Computed values

HSE06 predicts that rhombohedral ordered Sn₀.₂₅Ge₀.₅Si₀.₂₅ (R3, #146) has a volume per atom of 24 Å^3/atom.
r2SCAN predicts that the (001) face of monoclinic TlRh₂O₄ (P2₁/m, #11) has an E_surf of 0.2 J m⁻².
r2SCAN predicts that orthorhombic Au₂GaGe₃As (Fmm2, #42) has a crystal density of 8.37 g/cm³, a signed distance to the hull of all other phases (positive above) of 88 meV atom⁻¹, a cohesion energy of 3.50 eV per atom and an electronic density of states at the Fermi level N(EF) of 0.19 per eV per atom.
r2SCAN predicts that monoclinic Rb₄Cu₈ScGa₁₁O₂₄ (P2/m, #10) has a G-modulus of 61 GPa and a Young's modulus (Y) of 161 GPa.
r2SCAN+U predicts that orthorhombic Ti₂SnO₆ (Imma, #74) has a volume per atom of 12 Å^3/atom.
r2SCAN predicts that orthorhombic MgTiN₂ (Pmma, #51) (no spin) has a volume per atom of 11 Å^3/atom.
r2SCAN gives orthorhombic CoIrGe (Pnma, #62) a heat of formation of -0.1 eV per atom.
r2SCAN+rVV10 gives LiSbO3 (Pnna) a G-modulus of 72 GPa and a Young's modulus (Y) of 180 GPa.
r2SCAN+rVV10 gives Pb2TeO6 (P312) a heat of formation of -1.2 eV per atom.
HSE06 gives orthorhombic NaBe₂Ge₃P₇ (Pmmn, #59) a calculated band gap of 0.6 eV.
HSE06 predicts that orthorhombic Mg₃SeS₂ (Immm, #71) has a valence-band Nv*K* at the HSE06 level of 4.1, a HSE06 hole effective mass along the lightest direction of 0.28 m0, a maximum effective mass of holes over all directions with the HSE06 hybrid functional of 39.16 m0, a smallest HSE06 direct gap between the top two valence bands near the band edge of 0.13 eV, an assured hole complexity factor calculated with the HSE06 hybrid functional of 2.6 and an assured HSE06 hole DOS effective mass of 1.28 m0.
r2SCAN predicts that Hᵢ in orthorhombic Pt₃InSn₅ (Imm2, #44) has a H–host binding energy for a single guest atom of -1.02 eV, a ΔV_rel(H_i) of 6.7 Å³ and a ΔM_tot of the cell on adding one H atom of 0.00 Bohr magnetons.
r2SCAN+rVV10 predicts that CsGaSb2 (Cmme) has a crystal density of 5.06 g/cm³ and a cohesion energy of 2.76 eV per atom.
r2SCAN+rVV10 predicts that the (201) surface of Pt8GaAs (P4/m) has an E_surf of 1.3 J m⁻².
r2SCAN gives the (100) surface of KBaScMoO6 (F-43m) an E_surf of 1.0 J m⁻².
r2SCAN+rVV10 predicts that tetragonal GaSnBi₂ (I4̄2d, #122) has a total magnetic moment per atom of 0.0 μB/atom.
r2SCAN predicts that tetragonal Ti₅Hg₂Al₄ (I4/mmm, #139) has a heat of formation of -0.3 eV per atom.
r2SCAN gives monoclinic GaHf₆N₃ (P2₁/m, #11) a G-modulus of 98 GPa and a Young's modulus (Y) of 247 GPa.
r2SCAN gives LiCoV4O8 (R3m) a heat of formation of -2.4 eV per atom.
r2SCAN, intrinsic part, bands filled at 300 K gives In(SeO4)(OH) (P-1) a σSH (r2SCAN) of 2 ħ/e S/cm and a σSH (r2SCAN, spin ∥ spin current) of 0 ħ/e S/cm.
r2SCAN+rVV10 gives RbReO4 (Pbcn) a volume per atom of 19 Å^3/atom.
r2SCAN gives the (010) face of monoclinic Fe₂Pd₇ (C2/m, #12) a vacuum work function of 4.7 eV.
r2SCAN predicts that triclinic SrHf₇O₁₅ (P1̄, #2) has a calculated band gap of 4.8 eV.
r2SCAN+DMFT at 600 K predicts that tetragonal Ni(NO₃)₂ (I4₁/a, #88) (double counting: following, kelvin: 600) has a DMFT magnetic-ion character of the band-edge states (lesser of the two edge values, 0 if there is no gap or a broad band defines it) of 1 %.
r2SCAN predicts that hexagonal Ti₂GaO (P6₃/mmc, #194) (remark: the magnetic order is undecided) has a total magnetic moment per atom of 0.0 μB/atom.
r2SCAN predicts that tetragonal Mg₅Tl₂In₁₂Si₅As₄P₂₀ (I4̄, #82) has a G-modulus of 33 GPa and a Young's modulus (Y) of 86 GPa.
HSEsol gives Cs4Li4Cu2Ga2Se5S3 (C2) a heat of formation of -1.2 eV per atom.
r2SCAN gives tetragonal BaAu₄In₄ (P4₂/nmc, #137) a bulk elastic modulus of 66 GPa.
r2SCAN gives monoclinic NaCa₂LaFe₂O₆(TeO₃) (P2₁, #4) a bulk elastic modulus of 45 GPa.
r2SCAN0 predicts that rhombohedral CdPd₇BrF₁₅ (R3, #146) has a calculated band gap of 3.7 eV.
r2SCAN gives CuZn2GaTe4 (Pmn21) a bulk elastic modulus of 52 GPa.
r2SCAN+rVV10 predicts that tetragonal TaS (P4/nmm, #129) has a calculated band gap of 0.0 eV.